Crystal, Case, Method, Remark, Result
MoOCl₂* on the Si-terminated hexagonal MoSi₂(101̄1) surface, -, RPBE//rev-vdW-DF2, the same calculation in rev-vdW-DF2 missed its lab check, "E_ads (negative if bound) -2.69 eV; formation energy relative to Mo(s), HCl(g), H₂O(g) and H₂(g) -2.11 eV"
gaseous GeMe3(NMe2), name: (dimethylamino)trimethylgermane, ωB97X-D3(BJ), -, distance from central Ge to ligand C 1.948 Å; internuclear separation R(Ge–N) 1.854 Å; C-Ge-C bond angle (min.) 110 deg; maximum C-Ge-C angle 111 deg; smallest ∠(C–Ge–N) 108 deg; maximum C–Ge–N valence angle 111 deg